cubic yttrium oxide, Cd-for-Y substitution, on the 8a site with 6 O neighbours at a mean 2.28 Å, in the growth that favours it most, with chemical potentials relative to the elements of -1.42 eV for Cd and -8.04 eV for Y by r2SCAN with HSE06 band edges (remark: not checked against measurements) -> formation energy at the VBM for charge state -1 3.01 eV, formation energy at the VBM for charge state -2 8.69 eV, formation energy at the VBM for charge state -3 13.78 eV, formation energy with the Fermi level at midgap 0.18 eV